{"compound": "C-doped a-Ti0.50Si0.50/Si contact (wide-cell sample 5, dopant on Si site 1 in plane 4, with 4 Si neighbors)", "method": "a tunnelling model on r2SCAN (VASP, relaxed, force limit: 0.01)", "log10 of the contact resistivity in Ω cm²": -9.14}
{"compound": "a-Ti0.50Si0.50/Si (contact sample 23, dopant: As_Si, plane 5, site 1, NN: 4 Si)", "method": "a tunnelling model on r2SCAN (VASP, relaxed)", "log10 of the contact resistivity in Ω cm²": -9.56}
{"compound": "Al-doped a-Ti0.50Si0.50/Si contact (wide-cell sample 6, dopant on Si site 3 in plane 2, with 4 Si neighbors)", "method": "a tunnelling model on HSE06 + spin-orbit coupling", "log10 of the contact resistivity in Ω cm²": -8.83}
{"compound": "Ga-doped a-Ti0.50Si0.50/Si contact sample 19 (dopant on Si site 4, layer 2, coordination: 1 Ti + 4 Si)", "method": "a tunnelling model on r2SCAN (VASP, relaxed, force limit: 0.01)", "log10 of the contact resistivity in Ω cm²": -9.20}
{"compound": "Sb in a void of the film (site 1, with 1 Ti and 8 Si as neighbours) at a contact of amorphous Ti0.50Si0.50 on Si, sample 1", "method": "a tunnelling model on r2SCAN (VASP, relaxed, spin orbit: False)", "log10 of the contact resistivity in Ω cm²": -9.34}
{"compound": "P-doped a-Ni0.50Si0.50/Si contact sample 2 (dopant on Si site 3, layer 1, coordination: 2 Ni + 2 Si)", "method": "a tunnelling model on HSE06 + spin-orbit coupling", "log10 of the contact resistivity in Ω cm²": -8.96}
{"compound": "Ga_Si at the a-Ti0.33(Si,Ge)0.67/Si0.5Ge0.5 contact (sample 2, plane 4, site 1, neighbours: 1 Ge, 3 Si)", "method": "a tunnelling model on HSE06 + spin-orbit coupling", "log10 of the contact resistivity in Ω cm²": -9.42}
{"compound": "B for Si in plane 3 (site 2, with 4 Si as neighbours) at a contact of amorphous Ti0.50Si0.50 on Si, sample 10", "method": "a tunnelling model on r2SCAN (our DFT code, unrelaxed)", "log10 of the contact resistivity in Ω cm²": -9.21}
{"compound": "indium interstitial at site 1, surrounded by 4 Ge and 3 Si atoms, in an amorphous Ti0.33(Si,Ge)0.67 contact layer on Si0.5Ge0.5 (sample 1)", "method": "a tunnelling model on r2SCAN (VASP, relaxed, spin orbit: False)", "log10 of the contact resistivity in Ω cm²": -9.09}
{"compound": "Sn_Si point defect in layer 1 of Si0.5Ge0.5/a-Ti0.62(Si,Ge)0.38 interface sample 3 (site 1, coordination environment: 3 Ti, 2 Ge, 1 Si)", "method": "a tunnelling model on r2SCAN (VASP, unrelaxed)", "log10 of the contact resistivity in Ω cm²": -8.92}
{"compound": "B_Si at the a-Ti0.33(Si,Ge)0.67/Si0.5Ge0.5 contact (sample 3, plane 3, site 1, neighbours: 1 Ge, 3 Si)", "method": "a tunnelling model on r2SCAN (VASP, relaxed)", "log10 of the contact resistivity in Ω cm²": -9.39}
{"compound": "Sn-doped a-Ti0.50Si0.50/Si contact (wide-cell sample 9, dopant on Si site 8 in plane 4, with 4 Si neighbors)", "method": "a tunnelling model on r2SCAN (VASP, relaxed)", "log10 of the contact resistivity in Ω cm²": -9.15}
{"compound": "indium incorporated interstitially in an amorphous Ti0.50Si0.50 film contacting Si (site 2 of sample 4, with 1 titanium and 6 silicon neighbors)", "method": "a tunnelling model on r2SCAN (VASP, relaxed, spin orbit: False)", "log10 of the contact resistivity in Ω cm²": -8.64}
{"compound": "P_Si at the a-Ti0.50(Si,Ge)0.50/Si0.5Ge0.5 contact (sample 9, plane 3, site 2, neighbours: 2 Ge, 2 Si)", "method": "a tunnelling model on HSE06 + spin-orbit coupling", "log10 of the contact resistivity in Ω cm²": -9.38}
{"compound": "P substituting for Si on the film side of the interface between Si and amorphous Ti0.50Si0.50 (sample 8, site 13, coordinated by 6 Ti and 1 Si)", "method": "a tunnelling model on r2SCAN (VASP, relaxed)", "log10 of the contact resistivity in Ω cm²": -9.18}
{"compound": "Al_Si at the a-Ti0.50(Si,Ge)0.50/Si0.5Ge0.5 contact (sample 2, plane 5, site 1, neighbours: 2 Ge, 2 Si)", "method": "a tunnelling model on HSE06 + spin-orbit coupling", "log10 of the contact resistivity in Ω cm²": -9.33}